Computed values

diamond cubic silicon, vanadium in an interstitial position, charge 0, spin 5/2, about Td symmetry, nucleus: Si with 4 Si at 2.35 to 2.36 Å, 4.51 Å from the atom with the most spin, mean of 12 alike / hybrid DFT (HSE06) (remark: the ground state is unsure; the isotropic part lacks core polarization) / ²⁹Si Fermi contact term: -4.16 MHz / ²⁹Si anisotropic hyperfine parameter b (with A∥ = a + 2b): -0.07 MHz